Simulation summary

1. ZrTi<sub>2</sub>Mo<sub>3</sub>N<sub>6</sub> (space group P3m1): r2SCAN heat of formation -1.04 eV per atom
2. La<sub>2</sub>FeAlO<sub>6</sub> (space group P4/mmm): PBEsol cell volume per atom 10.8 Å³ per atom
3. GeIn2Te4 (space group R3m): HSEsol theoretical energy band gap 0.00 eV
4. TiW<sub>2</sub> (space group Cmmm), +1.5% biaxial strain in the (001) plane: EAM (force field) cell volume per atom 16.8 Å³ per atom
5. Cu<sub>2</sub>SiP<sub>2</sub> (space group Pmmm), at 20 GPa: r2SCAN cell volume per atom 12.7 Å³ per atom
6. WMoS2Te2 (space group P-6m2), +0.5% uniaxial strain along [0001]: PBE+D3(BJ) ΔE vs. the undeformed cell 0.063 meV per atom, uniaxial normal stress (compression negative) 0.338 GPa
7. GaAlAs2 (space group Cm), R3m order: GFN1-xTB (tight binding) total-energy difference E − E(ordered P1) 3.816 meV per atom
8. TlSe-type KInS<sub>2</sub>: PBEsol incompressibility 26 GPa